First-principles data

Al3In2As3P2 (R3m), (0001) in-plane biaxial strain of +1% by GFN1-xTB (tight binding) => elastic strain energy 1.684 meV/atom, half-trace of the in-plane stress tensor (compression negative) 1.172 GPa
Ga2Se2Te (I41md), (100) in-plane biaxial strain of +4.5% by PET-OMat-S (machine-learned potential) => elastic strain energy 15.62 meV/atom, half-trace of the in-plane stress tensor (compression negative) 1.802 GPa
CdZn3W4O16 (P2), +1% biaxial strain in the (100) plane by r²SCAN => elastic strain energy 1.405 meV/atom, half-trace of the in-plane stress tensor (compression negative) 1.899 GPa
Hf2GaC (R-3m), +0.75% uniaxial strain along [11-20] by SevenNet-l3i5 (machine-learned potential) => elastic strain energy 0.433 meV/atom, applied uniaxial stress (σ > 0 for tension) 1.125 GPa
K2Li2SeTe (P4mm), +1.2% uniaxial strain along [110] by mBEEF => elastic strain energy 0.384 meV/atom, applied uniaxial stress (σ > 0 for tension) 0.518 GPa
L12 InNi3, under uniaxial strain of +2% in the [110] direction by MACE-MPA-0 (machine-learned potential) => elastic strain energy 2.843 meV/atom, applied uniaxial stress (σ > 0 for tension) 3.333 GPa
TlCaSbBr2Cl4 (C2), under uniaxial strain of -1.5% in the [001] direction by r²SCAN => elastic strain energy 0.230 meV/atom, applied uniaxial stress (σ > 0 for tension) -0.147 GPa
ScInAl2N4 (R-3m), -1.2% biaxial strain in the (0001) plane by PET-OMAD-S (machine-learned potential) => elastic strain energy 5.017 meV/atom, half-trace of the in-plane stress tensor (compression negative) -6.721 GPa
delafossite silver aluminium oxide (R-3m), (0001) in-plane biaxial strain of -0.8% by rVV10 => elastic strain energy 1.847 meV/atom, half-trace of the in-plane stress tensor (compression negative) -2.920 GPa
SnPbSc2O6 (R3), (0001) in-plane biaxial strain of +2% by optB88-vdW => elastic strain energy 9.098 meV/atom, half-trace of the in-plane stress tensor (compression negative) 5.630 GPa
Zn3Cd4S6Se (R3m), (0001) in-plane biaxial strain of +1% by Stillinger-Weber (force field) => elastic strain energy 2.083 meV/atom, half-trace of the in-plane stress tensor (compression negative) 1.440 GPa
ZnCdMgO3 (P-3m1), under uniaxial strain of -1% in the [0001] direction by MACE-MPA-0 (machine-learned potential) => elastic strain energy 0.718 meV/atom, applied uniaxial stress (σ > 0 for tension) -2.061 GPa
Zn4Mg3S5Se2 (R3m), +3.6% [0001]/[11-20] shear strain by SevenNet-0+D3(BJ) (machine-learned potential) => elastic strain energy 1.580 meV/atom, shear component of the stress tensor 0.644 GPa
InCu2Ta (Fm-3m), (110) in-plane biaxial strain of +1% by PET-OMat-S (machine-learned potential) => elastic strain energy 1.988 meV/atom, half-trace of the in-plane stress tensor (compression negative) 1.996 GPa
zinc telluride (P6422), under uniaxial strain of +1.5% in the [0001] direction by Stillinger-Weber (force field) (remark: doubtful: it relaxed to a cell whose proportions differ from the given one's by over 8%) => elastic strain energy 1.094 meV/atom, applied uniaxial stress (σ > 0 for tension) 0.943 GPa
ceria (ceric oxide) (Fm-3m), (001) plane strained biaxially by +2%, remaining dimensions unchanged by LAK => elastic strain energy 13.23 meV/atom, half-trace of the in-plane stress tensor (compression negative) 8.177 GPa